{"compound": "La2CuPtO6", "space_group": "P21/m, no. 11", "method": "DFT-r2SCAN", "total magnetic moment per atom [μB/atom]": 0.0}
{"compound": "SrPd(SO4)2", "space_group": "R-3, no. 148", "method": "DFT-r2SCAN", "total magnetic moment per atom [μB/atom]": 0.0}
{"compound": "NiInO3", "space_group": "Pnma, no. 62", "method": "r2SCAN+U", "total magnetic moment per atom [μB/atom]": 0.2}
{"compound": "VCrP2", "space_group": "Pmc21, no. 26", "method": "DFT-r2SCAN", "total magnetic moment per atom [μB/atom]": 0.0}